a shorted capacitor of wurtzite Al0.67Sc0.33N (0001) between Pt(111) electrodes, 8 cation planes thick, ordered alloy with zigzag chains of the rarer cation, fcc Pt strained to fit the film, abrupt single-domain model, with 1/3 N removed and 1/3 O added for each outermost cation at its top interface, polarized toward the top interface
functional: r²SCAN+rVV10
remark: not checked against measurements; includes any change in the interface's reconstruction
energy change from the stoichiometric interface (relative to N2 and O2 at 0 K, uncorrected): -3.61 eV per N replaced